Compound, Space group, Case, Theory, Remark, Result
CuAu-I ordered InGaAs2, P-4m2, "In on As's site, In and Ga in alternate (001) planes (the real alloy is mostly random), charge +2", DFT (r2SCAN), such values missed their lab check; the ground state's spin is unsure; one k-point can split like atoms by about 0.3 eV, "mean initial-state As 3d binding energy shift of 2 atoms at 3.8 Å from the defect centre, relative to the pristine crystal 0.53 eV; mean initial-state As 3d binding energy shift of 2 atoms at 3.9 Å from the defect centre, relative to the pristine crystal 0.31 eV; mean initial-state As 3d binding energy shift of 2 atoms at 4.1 Å from the defect centre, relative to the pristine crystal 0.66 eV; As 3d binding energy shift relative to defect-free bulk in the initial-state approximation (single atom 4.3 Å from the defect centre) 0.27 eV; As 3d binding energy shift relative to defect-free bulk in the initial-state approximation (single atom 4.4 Å from the defect centre) 0.35 eV; mean initial-state As 3d binding energy shift of 2 atoms at 4.5 Å from the defect centre, relative to the pristine crystal 0.54 eV"
zinc-blende gallium monoarsenide, -, "complex formed by gallium-site beryllium and arsenic-site oxygen (BeGa–OAs), defect charge of 0", DFT (r2SCAN), such values missed their lab check; one k-point can split like atoms by about 0.3 eV, "mean initial-state As 3d binding energy shift of 3 atoms at 3.0 Å from the defect centre, relative to the pristine crystal -0.23 eV; mean initial-state As 3d binding energy shift of 2 atoms at 4.0 Å from the defect centre, relative to the pristine crystal 0.06 eV; mean initial-state As 3d binding energy shift of 3 atoms at 5.1 Å from the defect centre, relative to the pristine crystal 0.01 eV"